Simulation summary

When hcp Ru (21-31) twin boundary, Ti segregant (segregation site: most compressed Ru, boundary area per solute atom = 0.93 nm²) is calculated with DFT (r2SCAN) (remark: this method missed its lab check), the energy of the segregated solute minus that of the solute on a substitutional site in bulk Ru is 0.00 eV.